At the DFT (r2SCAN) level, intermetallic Ti7Ni in I4/mmm shows a mass per unit volume of 5.082 g cm⁻³, an average nearest-neighbor distance of 2.703 angstrom, a unit cell dimension a of 4.490 angstrom, a unit cell dimension c of 12.76 angstrom and a mean distance d_avg of the 8 nearest atoms from the Ti site of 2.769 angstrom.
At the DFT (PBEsol) level, intermetallic CoCu3 in Cmmm (constrained to the CoPt3 lattice) (remark: doubtful) shows a magnetocrystalline anisotropy energy (positive for an easy axis) of 0.005 meV atom⁻¹ and a MAE density (easy axis if positive) of 0.059 MJ/m³.